Simulation summary

Crystal  Symmetry  Case  Theory  Remark  Result
gas-phase reaction AlCl2(NiPr2) → AlHCl2 + iPrN=CMe2  -  -  transition-state theory on ωB97M(2)//PBE0-D3(BJ)  not checked against measurements; the saddle lies below the separated products  log10 k∞ (s⁻¹) at 200 °C -1.3; log10 k∞ (s⁻¹) at 300 °C 1.3; log10 k∞ (s⁻¹) at 400 °C 3.1
β-Si3N4(0001) with 6.0 NH2 and 6.0 NH per nm²  -  band of the Si-N stretch of NH2 bonded to Si (mixed with the motion of the slab's own bonds; one mode per cell) at the reacting site before the step N-H* + SiH3(NiPr2) → N-SiH3* + HNiPr2, 1.5 nm² cell  r2SCAN+rVV10  not checked against measurements  IIR per cell (E ⊥ surface) 20 km/mol
amorphous indium gallium zinc oxide with an atomic ratio of In:Ga:Zn = 1:1:2  -  Zn atom (with a share of the trapped electrons; neighbours O at 1.94, 1.99 and 1.99 Å; nearest metal In at 2.53 Å; 4.38 Å from the defect) at interstitial H (charge -1; as a hydroxyl; nearest metals Zn at 2.6 Å, Zn at 2.6 Å, Ga at 2.6 Å, Ga at 2.6 Å and In at 2.9 Å)  r2SCAN ΔSCF  not checked against measurements; a learned potential made the glass; metals trap two of the electrons, and in HSE06 such forms are almost never as stable as charge +1; includes a lasting rearrangement of the glass; without the cell's charged background, about 0.2 eV higher per unit of positive charge  Zn 2p core-level shift (CLS) from the mean Zn binding energy in the pristine film 0.20 eV
wurtzite AlN co-doped with Zn (12.5% of cation sites) and Hf (12.5% of cation sites)  -  σ = 0, Al36Zn6Hf6N48 SQS (one configuration), homogeneous P reversal, wurtzite → h-BN-like → inverted wurtzite  LDA  not checked against measurements  barrier height for polarization switching 134.4 meV per formula unit; ΔE(reversed − initial), same dopant site occupancy -8.0 meV per formula unit; Ps = ΔP/2 along the c axis 122.3 μC/cm²
electron-impact cracking of WCl5(NCO) gas to WCl4(NCO)⁺ + Cl + 2e⁻  -  -  r2SCAN-D4//ωB97X-D3(BJ)  not checked against measurements  0 K thermochemical threshold energy 10.64 eV
Rh  Fm-3m  slip by 1/2[1-10] on (111)  PBEsol on r2SCAN geometries  not checked against measurements  unstable stacking energy, atoms relaxed only perpendicular to the fault plane 1055 mJ/m²
intermetallic CuAl2  I4/mcm, #140  interstitial F paired with interstitial O, θ phase, 96-site supercell, F–O distance 4.47 Å, no common host neighbours, F coordinated by 2 Al and O by 4 Al  r2SCAN  not checked against measurements  pair binding energy (positive when binding is favorable) 0.010 eV
Si  -  Tc in an interstitial position (Tc(i)), N↑ − N↓ equivalent to 1 μB at q = 0 and 2 μB at q = -1  DD-r2SCAN  such values missed their lab check  photon energy of vertical emission on electron capture at charge 0, if radiative 0.25 eV; vertical photoionization energy for electron emission from charge state -1 0.29 eV; vertical emission energy for radiative capture of a hole by the defect in charge state -1 0.86 eV; vertical valence-band-to-defect transition energy, initial charge 0 0.89 eV